{"compound": "bare Ru(0001) slab", "system": "surface Ru atom (bonded to 9 Ru, and to Al and C of the adsorbate; 0.1 Å above the adsorbate-free surface's top heavy atom; one of 2 alike) beside intact adsorbed AlMe2(OiPr), coverage 0.99 per nm²", "method": "RPBE ΔSCF on r2SCAN+rVV10 geometries", "remark": "its lab check passed, but had no case like this; at best metastable, as a reacted form is lower", "Ru 3d5/2 binding energy (referenced to the Fermi level, calibrated to one measured line) [eV]": 279.70, "ruthenium 3d5/2 core-electron binding energy shift (ΔCEBE) from the same level in the substrate [eV]": -0.30}